Simulation summary

SiO2 film on (1-100)-oriented 4H-SiC, C atom (bonded to 4 Si at 1.86 to 1.95 Å; 3.1 Å from the defect's centre; 3.7 Å into the 4H-SiC from the interface) at a C vacancy (charge +2; 5.6 Å into the 4H-SiC from the interface) in a stack
functional: PBEsol ΔSCF on HSE06 geometries
remark: atoms' shifts narrowly missed their lab check; one small model of the interface
C 1s core-level shift (CLS) referenced to the same atom in the defect-free cell: 0.82 eV
contribution of initial-state effects to the carbon 1s XPS shift compared with the same atom without the defect: 0.95 eV
final-state contribution to the C 1s core-level shift relative to the same atom without the defect: -0.13 eV